First-principles data

formula & case & theory & remark & result \\
\hline
Ge-substituted Hf$_{0.5}$Zr$_{0.5}$O$_{2}$ (monoclinic, P21/c) with a Ge cation fraction of 6.25% & epitaxial constraint: polar phase (111), biaxial strain +2%, orientation of lowest energy for this phase, 1 SQS, Hf$_{15}$Zr$_{15}$Ge$_{2}$O$_{64}$ & DFT (LDA) & not checked against measurements & average clamped static dielectric constant 19.7; static ε^S$_{33}$ in the film frame, long axis at ~55° and twofold axis at ~55° to the film normal, normal within the obtuse monoclinic angle 20.1; ⟨ε$_{∞}$⟩ 5.28; smallest principal component of the clamped static dielectric tensor 16.5; intermediate principal value of the clamped static dielectric tensor 20.8; ε$_{max}$^S (static, largest principal value) 21.8 \\
tetragonal (P42/nmc) ZrO2 with Tm on 18.8% of the cation sites and compensating vacancies on 4.69% of the O sites & stress-free, one quasi-random Zr26Tm6O61 cell & DFT (LDA) & the same calculation in r2SCAN+rVV10 missed its lab check; the tetragonal cell is distorted, and is tetragonal only on average; nearer to cubic than to tetragonal & average clamped static dielectric constant 30.8; smallest principal component of the clamped static dielectric tensor 28.2; intermediate principal value of the clamped static dielectric tensor 29.4; ε$_{max}$^S (static, largest principal value) 34.8 \\